| Compound | Space group | Theory | Result |
|---|---|---|---|
| Mn3NaO6 | C2/m, No. 12 | PBE | formation enthalpy -1.7 eV atom⁻¹ |
| UAuSi | P-6m2 | r²SCAN | formation enthalpy -0.5 eV atom⁻¹ |
| La2ZnTiO6 (lanthanum zinc titanate) | I4/m, No. 87 | r²SCAN | formation enthalpy -3.3 eV atom⁻¹ |
| AlMn2NaO6 | Cmcm, No. 63 | r²SCAN+rVV10 | formation enthalpy -2.4 eV atom⁻¹ |
| CaBiO2I | Cmcm | PBE | volume per atom 22 Å³ per atom |
| Zr2PI2 | R-3m, No. 166 | r²SCAN+rVV10 | volume per atom 27 Å³ per atom |
| RuFeO3F2 | Amm2, No. 38 | r²SCAN | volume per atom 13 Å³ per atom |
| CdS2O7 | C2 | r²SCAN | bulk elastic modulus 61 GPa |
| AgBF5 | P4/n, No. 85 | PBE | calculated energy band gap 0.2 eV |
| Cu2Co3La | P6/mmm, No. 191 | r²SCAN | crystal density 8.21 g/cm3; cohesive energy Ec 4.36 eV atom⁻¹; density of states at the Fermi level 0.347 per eV per atom |
| VCr2O6 | Pna2_1, No. 33 | r²SCAN+U | volume per atom 10 Å³ per atom |
| K2Be5H12 | C2 | HSE06 | calculated minimum direct energy gap 4.64 eV |